{"compound": "La2 Ni1 O6 Sn1", "space_group": "P4/mmm", "method": "HSEsol", "calculated energy gap [eV]": 1.73}
{"compound": "O6 Sb1 Y3", "space_group": "R-3", "method": "DFT (r2SCAN)", "electron effective mass [m₀]": 2.79}
{"compound": "Ba1 In2 O4", "space_group": "P21/m", "system": "-1.6% isotropic strain within the (100) plane", "method": "DFT (r2SCAN)", "unit cell dimension a [angstrom]": 6.438, "unit-cell parameter b [angstrom]": 4.288, "lattice parameter c [angstrom]": 7.965, "mass density [g cm⁻³]": 6.615, "average nearest-neighbor distance ⟨d_NN⟩ [angstrom]": 2.229, "smallest first-neighbour distance of indium [angstrom]": 2.158}
{"compound": "Al1 Ta1", "space_group": "P4/mmm", "system": "with the lattice vectors of TaRu", "method": "r2SCAN+SOC", "density of states within about 0.2 eV of the Fermi energy [states/eV per atom]": 0.641}
{"compound": "Ta2Ge", "space_group": "I4/mmm", "system": "on the lattice of Ta2Sn", "method": "hybrid DFT (HSE06)", "density of states within about 0.2 eV of the Fermi energy [states/eV per atom]": 0.315, "average electron speed at the Fermi level [10⁵ m/s]": 7.068, "modulus of rigidity (Hill average) [GPa]": 72.35, "VRH Young's modulus [GPa]": 181.7, "elastic tensor component C11 [GPa]": 216.3, "elastic tensor component C12 [GPa]": 80.97}
{"compound": "F4 Ge1", "space_group": "Fdd2", "method": "r2SCAN+D3(BJ)", "remark": "doubtful: it relaxed to a cell whose proportions differ from the given one's by over 8%", "calculated energy gap [eV]": 6.32}
{"compound": "tetragonal CHN", "system": "under an applied pressure of 1 GPa", "method": "rVV10", "remark": "without LO-TO splitting", "highest phonon wavenumber at q = 0 (without LO–TO splitting) [cm-1]": 3133}
{"compound": "I4 Rb2 S1", "space_group": "I4/mmm", "system": "with the lattice vectors of Rb2SBr4", "method": "DFT (PBEsol)", "electron effective mass [m₀]": 0.28}
{"compound": "Au2 Ca1 Se4", "space_group": "I41/a", "system": "under an applied pressure of 1 GPa", "method": "DFT (r2SCAN)", "E_onset (α = 10 μm⁻¹) [eV]": 1.368, "reflectance (589 nm) [%]": 40.98, "index of refraction at 589 nm": 3.610, "extinction coefficient at 589 nm": 1.792, "index of refraction at 193 nm": 1.775, "extinction coefficient at 193 nm": 1.935}
{"compound": "S1 Sb4 Sc5", "space_group": "Immm", "system": "under uniaxial strain of -0.8% in the [010] direction", "method": "DFT (r2SCAN)", "atomic volume [Å³/atom]": 23.9}
{"compound": "Cs1 Li1 Rb1 Sb1", "space_group": "P21/m", "method": "DD-r2SCANH", "calculated lowest direct band-gap energy E_dir [eV]": 2.130}
{"compound": "Hg1 La1 Pb1", "space_group": "P63mc", "method": "HISS", "atomic volume [Å³/atom]": 28.9}